Formula, Case, Functional, Remark, Binding energy Eb of the ruthenium 3d5/2 level with respect to the Fermi energy after calibration to one experimental line [eV], Ru 3d5/2 binding energy shift relative to the substrate peak [eV], Ru 3d5/2 BE shift from the substrate line (initial-state part only) [eV], Screening component of the substrate-referenced ruthenium 3d5/2 binding-energy shift [eV]
"(2×2)-O/Ru(0001) (0.25 ML, hcp hollow)", "surface Ru atom (bonded to 9 Ru, and to F of the adsorbate; 1.2 Å below the adsorbate-free surface's top heavy atom) beside intact adsorbed TaF5, coverage 0.99 per nm²", r2SCAN ΔSCF on r2SCAN+rVV10 geometries, "its lab check passed, but had no case like this", 279.69, -0.30, -0.26, -0.04